Re (P63/mmc), glide on (0001) with slip vector 1/3[1-100], εxx = εyy = +2%, with x and y in the plane / r²SCAN (remark: not checked against measurements) / unstable SFE with out-of-plane relaxation only 580 mJ/m² / u_max/u_slip on the γ-line, with relaxation only perpendicular to the slip plane 0.6 / τ_max (relaxed only along the normal) 8.74 GPa / generalized stacking fault energy (GSFE) at the end of the slip path, relaxed only normal to the fault plane 197 mJ/m²
Rh_3 on O-terminated TiN(111), O filling every site of the next N layer, lowest-energy isomer identified, without surface reaction / RPBE (remark: the same calculation in r2SCAN+rVV10 missed its lab check; rests on an intact structure that is metastable against reacting with the surface; an idealized termination) / energy gain per atom on clustering of isolated adatoms (positive if clustering is favourable) 0.68 eV / E_detach (one atom to an isolated adatom) 1.55 eV / excess energy per atom relative to the bulk metal 2.71 eV / cohesive energy per atom of the adsorbed cluster, including its bonding to the surface, vs. free atoms (positive = bound) 2.28 eV
4H-SiC:Sn (P63mc, [Sn] = 3.0×10²¹ cm⁻³, 6.25% of Si sites), r2SCAN cell dimensions of the dopant-free crystal, periodic neutral dopants, h site 4-fold coordinated by C, local point group 3m, spin-orbit effects excluded / HSE06 on r2SCAN geometries (remark: not checked against measurements) / calculated forbidden energy gap of the dopant-free host 3.137 eV
SiClF* → SiCl* + F* on the Si-terminated Mo3Si(110) surface / harmonic transition-state theory on rev-vdW-DF2 (remark: this method missed its lab check on barriers) / 200 °C forward rate constant, log10(k/s⁻¹) 5.6 / 300 °C forward rate constant, log10(k/s⁻¹) 6.8 / 400 °C forward rate constant, log10(k/s⁻¹) 7.7 / log10 of the backward rate constant in site⁻¹ s⁻¹ at 300 °C and unit coverages 7.6
SiC (P63mc), Al on Si's site at the C core of the basal 30° Shockley partial, 4H polytype, Burgers vector 1/3⟨1-100⟩, line along ⟨11-20⟩, glide plane (0001), core structure: glide set, with its core atoms paired along the line, one defect per 12.3 Å of line / r²SCAN (remark: this method missed its lab check in Si) / segregation energy to the dislocation with EF at VBM + 0.44 eV, sign chosen so that positive means attraction 0.37 eV / segregation energy to the dislocation with EF at VBM + 1.85 eV, sign chosen so that positive means attraction 0.37 eV
P42/nmc-phase ZrO2 with 1.56% O-site vacancies left uncompensated, coherent with the polar phase's (001) plane at -2% biaxial strain, in its own energetically preferred orientation, Zr32O63 simulation cell / r2SCAN+rVV10 / density 6.217 g/cm3 / effective polar phonon frequency ω_eff 241 1/cm
solid Cu(C8H14NO)2 (C8H14NO has SMILES CC([O-])=CC(C)=NC(C)C), molecular crystal, space group C2/c, 2 formula units per primitive cell / rev-vdW-DF2 (remark: this method missed its lab check on differences between like compounds) / vibrational zero-point energy of the vapour relative to the solid -3.0 kJ/mol
gas-phase dissociation HfCp(NH2)2 → HfCp(NH2) + NH2 / ωB97M-V//ωB97X-D3(BJ) (remark: not checked against measurements; spin-contaminated) / bond dissociation energy at 0 K 4.34 eV